First-principles data

bare α-Al2O3(0001), surface O atom (bonded to 2 Al, and to Mo of the adsorbate; 0.4 Å above the adsorbate-free surface's top heavy atom) beside reacted MoF6 (split into F4Mo (on Al and O) and 2 × F (on Al)), coverage 0.73 per nm² / r2SCAN on r2SCAN+rVV10 geometries (remark: other products may be lower) / Bader atomic charge q(O) in the electronic ground state: -1.21 e
O adsorbed on clean W(110), coverage 21.2 nm⁻², removal of one surface atom as WO3(g), 0.85 nm² slab cell / rev-vdW-DF2//r2SCAN+rVV10 (remark: not checked against measurements; a rebuilt layer, which a real surface needn't reach; an upper bound; this coverage is unstable against its neighbours, or a lower structure was missed) / ΔE$_{removal}$ at the most favorable site found, with any ligands drawn from the surface: 5.17 eV
a-InGaZnO$_{4}$ (cooling rate 3 K/ps), Ga atom (bonded to 4 O; 3.31 Å from the defect) at an O vacancy (charge 0; the missing O was bonded to 2 In and 1 Ga; nearest metals Ga at 1.6 Å, In at 1.8 Å, In at 2.4 Å, Ga at 3.3 Å and Zn at 3.4 Å) / HSE06 on r2SCAN geometries (remark: such values missed their lab check; a learned potential made the glass) / nuclear quadrupole coupling constant C_Q of ⁷¹Ga: -18.4 MHz
gas-phase ion-pair formation e⁻ + Zr(iPr)(OMe)3 → Zr(OMe)3⁺ + iPr⁻ + e⁻ / B2GP-PLYP-D3(BJ)//ωB97X-D3(BJ) (remark: not checked against measurements) / thermochemical threshold at 0 K: 8.85 eV
asymmetric 61-degree grain boundary with boundary planes (-5 5 -2) and (-1 1 1) in theta-phase CuAl$_{2}$ / r²SCAN / V$_{exc}$ per unit area: 0.15 Å / nearest-neighbor Al-Al distance (shortest): 2.67 Å / shortest aluminum-copper distance: 2.48 Å / nearest-neighbor Cu-Cu distance (shortest): 2.39 Å
the gas-phase reaction Ge(NEt2)4 → GeH(NEt2)3 + EtN=CHMe / r2SCAN-D4//PBE0-D3(BJ) (remark: not checked against measurements) / reaction enthalpy at 298 K: 88.2 kJ/mol
α-cristobalite SiO$_{2}$(101) surface with 4.9 single silanol groups per nm², Hf atom (in C2H7HfO3Zn; bonded to 3 O, and to 2 O of the surface) of the adsorbed product of the step Hf-O-H* + ZnEt2 → Hf-O-ZnEt* + C2H6 (earlier: HfCl4 binds at O-H and loses Cl as HCl, then H2O replaces the grafted group's Cl with OH, releasing HCl (three times)), adsorbed at a surface density of 0.61 × 10¹⁴ per cm² / r2SCAN ΔSCF on r2SCAN+rVV10 geometries (remark: not checked against measurements; the product may have lower forms; less sure for a transition metal in a compound) / hafnium 4f7/2 core-electron binding energy shift (ΔCEBE) from Hf bonded to 4 Cl in gaseous HfCl$_{4}$: -1.67 eV / ΔBE_initial(Hf 4f7/2) vs. Hf bonded to 4 Cl in HfCl$_{4}$(g): -1.37 eV / Hf 4f7/2 BE shift due to final-state effects, referenced to Hf with 4 bonded Cl neighbors in HfCl$_{4}$ vapor: -0.30 eV
β-Si3N4(0001) with 6.0 NH2 and 6.0 NH per nm², etch step (*N)2(*NH)Si(NH2) + HF(g) + NH3(g) → (*N)2SiF(NH2)···*NH2 + NH3(g) (HF adding across the Si-N back bond (to *NH), with NH3 as the proton's relay), 1.50 nm² cell / RPBE//r2SCAN+rVV10 (remark: r2SCAN+rVV10 missed its lab check on barriers; a lower path may exist) / energy barrier from the adsorbed state: 1.77 eV / relative energy of the transition state, with the separated reactants as zero: 1.14 eV / activation energy of the reverse reaction, measured from an intermediate: 1.11 eV / largest cumulative energy rise from any state to a later one on the reaction and desorption pathway: 1.81 eV
S impurity at the Σ7 (21-30)[0001] symmetric tilt grain boundary in hexagonal close-packed Ru, solute concentration at the boundary of 1 atom/0.61 nm² / r²SCAN (remark: not checked against measurements; the host has moments that may be an artifact) / E$_{seg}$^FS (substitutional site in bulk Ru → most stable site on either fracture surface, negative = bound): -5.12 eV
aluminum- and titanium-doped Pca2_1 HfO$_{2}$ with the two dopants on 6.25% and 3.12% of the cation sites respectively and 1.56% of the O sites vacant for charge compensation, zero external stress, single Hf$_{29}$Al$_{2}$TiO$_{63}$ SQS cell, concerted ferroelectric switching via tetragonal geometry / r2SCAN+rVV10 (remark: this method missed its lab check; the tetragonal structure is distorted; real films switch at far lower fields) / forward-switching intrinsic E$_{c}$, from the steepest gradient of the energy–polarization path: 11.9 MV/cm / intrinsic E$_{c}$ from the steepest slope of the path (backward): 10.8 MV/cm
unsupported 8-cation-layer Hf$_{0.5}$Zr$_{0.5}$O$_{2}$ (001) slab cleaved from the tetragonal P42/nmc phase, indexing cell: 3.6 × 3.6 × 5.2 Å, cation order: alternating Hf/Zr planes, adsorbates: none / r2SCAN+rVV10 (remark: not checked against measurements) / mean interplanar spacing of cation planes 1 and 2 over both film surfaces, indexed from each surface inwards: 2.638 Å / mean interplanar spacing of cation planes 2 and 3 over both film surfaces, indexed from each surface inwards: 2.613 Å / mean interplanar spacing of cation planes 3 and 4 over both film surfaces, indexed from each surface inwards: 2.601 Å / mean interplanar spacing of cation planes 4 and 5 over both film surfaces, indexed from each surface inwards: 2.599 Å
AlMe2Cl adsorbed on bare monoclinic HfO2(001), coverage 0.95 per nm², intact / RPA+rSE@PBEsol//r2SCAN+rVV10 (remark: not checked against measurements; counts from the monomer, though the vapour can be largely dimers; the surface is metastable, as it has a lower form; a bond of the surface opens) / E$_{ads}$ (negative for stable adsorption): -3.22 eV
indium zinc oxide (amorphous, 1 In per 5 Zn), In atom (bonded to 5 O; 3.43 Å from the defect) at an O vacancy holding one H (charge -1; as H on metal; the missing O was bonded to 4 Zn; nearest metals Zn at 1.8 Å, Zn at 1.9 Å, Zn at 2.4 Å, Zn at 2.6 Å and Zn at 3.2 Å) / LAK on r2SCAN geometries (remark: such values missed their lab check, which had only other elements; a learned potential made the glass; it may ionize in a larger cell; metals trap two of the electrons, and in HSE06 such forms are almost never as stable as charge +1) / QCC C_Q for In-115: 109 MHz
the reaction CF2C(O)CC(CF3)O* → CF3C(O)CCO* + CF2* on Ir(211) / harmonic transition-state theory on optB88-vdW//rev-vdW-DF2 (remark: the same calculation in rev-vdW-DF2 missed its lab check on barriers) / lg(k$_{fwd}$/s⁻¹) at 200 °C: 7.0 / lg(k$_{fwd}$/s⁻¹) at 300 °C: 8.2 / lg(k$_{fwd}$/s⁻¹) at 400 °C: 9.0 / log10 of the reverse rate coefficient in s⁻¹ per surface site at 300 °C, for unit coverages of the reacting species: 2.4
uncovered Al(111) surface, reaction MoO2Cl2 → MoOCl2* + O* (dissociative adsorption), in-plane supercell area 1.10 nm² / rev-vdW-DF2//r2SCAN+rVV10 (remark: not checked against measurements) / reaction energy ΔE, separated reactants → product, at the most favorable site found: -3.63 eV
Cu (Fm-3m), Ru-N pair (Ru on Cu's site and interstitial N), 108-site supercell, 3.12 Å apart, sharing 3 host neighbours, N beside 6 Cu / r²SCAN / shortest nitrogen-copper distance: 1.91 Å
cyclo[CH(SiH$_{2}$)CHCHCHCH](ads) on NbSi$_{2}$(10-12), Si-terminated / rev-vdW-DF2 (remark: this method missed its lab check) / formation energy referenced to gas-phase SiH$_{4}$, CH$_{4}$ and H$_{2}$: 3.96 eV
Si (elemental silicon), P$_{Si}$ defect, Δμ$_{i}$ = 0 for all elements, relative to the elemental phases / r2SCAN with HSE06 band edges (remark: not checked against measurements) / formation energy with the Fermi level at midgap: -0.10 eV / preferred defect charge q with the electron chemical potential at mid-gap: 1 e
the reaction Si3H8* → SiH3SiHSiH3* + H* on Si-terminated CoSi2(111) precovered with 16.1 Si per nm², 1.12 nm² cell / harmonic transition-state theory on optB88-vdW//rev-vdW-DF2 (remark: the same calculation in rev-vdW-DF2 missed its lab check on clean surfaces' barriers) / lg(k$_{fwd}$/s⁻¹) at 200 °C: 6.8 / lg(k$_{fwd}$/s⁻¹) at 300 °C: 7.8 / lg(k$_{fwd}$/s⁻¹) at 400 °C: 8.5 / log10 of the reverse rate coefficient in s⁻¹ per surface site at 300 °C, for unit coverages of the reacting species: 0.1 / log10 γ at 300 °C, γ = reaction probability per gas-surface collision: -3.9
gaseous CoCl2(NH2)⁺, sextet, cation of: amidodichlorocobalt / ωB97X-D3(BJ) / Hirshfeld partial charge on cobalt: 0.58 e / Hirshfeld atomic charge of each Cl: 0.03 e / q$_{Hirshfeld}$(NH2 ligand): 0.37 e / Hirshfeld spin density on Co: 3.01 / Hirshfeld spin population per Cl atom: 0.49 / Hirshfeld-integrated spin density on the amide (NH2) ligand: 1.02
wurtzite AlN with 8.33% La on the cation sublattice, the La atoms filling neighboring basal planes in turn, variable-cell relaxation to zero stress, Al$_{44}$La$_{4}$N$_{48}$ supercell / PBEsol / static dielectric tensor component ε$_{11}$ = ε$_{22}$ at constant strain (3 ∥ c): 10.30 / clamped static relative permittivity along the c axis: 11.73
Al/Ru-terminated RuAl(110) with one Al atom 2.1 Å below the surface replaced by Pt / BEEF-vdW on rescaled rev-vdW-DF2 geometries (remark: the same calculation in rev-vdW-DF2 missed its lab check on pure metals) / Pt-for-Al substitution energy vs. solid platinum and aluminum: 1.74 eV / solute segregation energy (zero at the corresponding site 4.2 Å deep, negative where this site is more stable): -0.07 eV
TiN (titanium(III) nitride) (Fm-3m, #225), glide on (001) with slip vector 1/2[110] / PBEsol on r2SCAN geometries (remark: not checked against measurements) / unstable stacking-fault energy, relaxed only along the normal: 2520 mJ/m²
amorphous SiN:H network in which H makes up 20% of the atoms (Si$_{44}$N$_{62}$H$_{26}$ cell), one NH3 molecule, saddle point at a single cell's diffusion bottleneck, in an Si6N6 ring, centered 0.63 Å from the closest atom of the guest-free glass, closest contact d(H–N) = 1.76 Å / r2SCAN+rVV10 (remark: the glass is a bond-switching model; for the intact gas, which may also react with the glass) / 7th highest guest harmonic frequency in the frozen-host approximation: 940 cm-1 / 8th highest guest harmonic frequency in the frozen-host approximation: 820 cm-1 / 9th highest guest harmonic frequency in the frozen-host approximation: 600 cm-1 / 10th highest guest harmonic frequency in the frozen-host approximation: 500 cm-1 / 11th highest guest harmonic frequency in the frozen-host approximation: 270 cm-1